| compound | system | theory | remark | result |
|---|---|---|---|---|
| calcium- and silicon-codoped wurtzite GaN, with 16.7% and 16.7% of cation sites occupied, respectively | (0001) film at -2% biaxial strain, one quasi-random Ga32Ca8Si8N48 cell, single domain | DFT-PBEsol | not checked against measurements; functionals disagree widely | e33 0.39 C m⁻² |
| amorphous SiO2 with 4.1 OH per nm² | reaction O-[C8H11O2Si]* + MoCl5 → O-MoCl4* + [C8H11O2Si]Cl at a full inhibitor layer of trimethoxy(phenyl)silane (bound by SiPh(OMe)3 + H* → SiC8H11O2* + CH4O; 2.1 per nm²), less one molecule per cell,, 1.45 nm² cell, gas at 10 Pa | transition-state theory on optB88-vdW//r2SCAN+rVV10 | not checked against measurements; one patch of a glass that a learned potential made; the reference layer relaxed to a lower form; the slab has a lower form; with estimated vibrations | log10(r_net / s⁻¹) per site at 250 °C, competing reactions neglected -11.4; log10(r_net / s⁻¹) per site at 400 °C, competing reactions neglected -9.0; log10(r_net / s⁻¹) per site at 550 °C, competing reactions neglected -7.4 |